{"formula": "Ge₃Mo₄V(101) surface", "sg": "I4/mcm, #140", "case": "slab thickness = 8.7 Å", "xc": "r²SCAN", "⟨dNN⟩ [Å]": 2.550, "vertical distance between the film's topmost and bottommost nuclei [Å]": 7.384, "closest atom–atom distance [Å]": 2.425}
{"formula": "Au₄Sc(001) surface", "sg": "I4/m, #87", "case": "slab thickness = 8.1 Å", "xc": "r²SCAN", "⟨dNN⟩ [Å]": 2.830, "vertical distance between the film's topmost and bottommost nuclei [Å]": 6.098, "closest atom–atom distance [Å]": 2.816}
{"formula": "BaLaP₂Pd₂(11-20) surface", "sg": "P-3m1, #164", "case": "slab thickness = 6.3 Å", "xc": "r²SCAN", "⟨dNN⟩ [Å]": 2.630, "vertical distance between the film's topmost and bottommost nuclei [Å]": 4.573, "closest atom–atom distance [Å]": 2.365}
{"formula": "MgSnSr₂(110) surface", "sg": "Fm-3m, #225", "case": "slab thickness = 14.2 Å", "xc": "r²SCAN", "⟨dNN⟩ [Å]": 3.463, "vertical distance between the film's topmost and bottommost nuclei [Å]": 11.84, "closest atom–atom distance [Å]": 3.395}
{"formula": "Ga₄Sr₃(010) surface", "sg": "Immm, #71", "case": "slab thickness = 4.7 Å", "xc": "r²SCAN", "⟨dNN⟩ [Å]": 2.761, "vertical distance between the film's topmost and bottommost nuclei [Å]": 4.455, "closest atom–atom distance [Å]": 2.499}
{"formula": "RuCo4Ni", "sg": "Amm2", "case": "(110) surface, 4.3 Å film", "xc": "r²SCAN", "⟨dNN⟩ [Å]": 2.346, "vertical distance between the film's topmost and bottommost nuclei [Å]": 3.204, "closest atom–atom distance [Å]": 2.291}
{"formula": "Li6UO6", "sg": "R-3m", "case": "(10-11) surface, 15.5 Å film", "xc": "HSE06", "⟨dNN⟩ [Å]": 1.933, "vertical distance between the film's topmost and bottommost nuclei [Å]": 13.68, "closest atom–atom distance [Å]": 1.877}
{"formula": "LaZn2GaGe", "sg": "Imm2", "case": "(010) surface, 8.6 Å film", "xc": "r²SCAN", "⟨dNN⟩ [Å]": 2.668, "vertical distance between the film's topmost and bottommost nuclei [Å]": 6.863, "closest atom–atom distance [Å]": 2.486}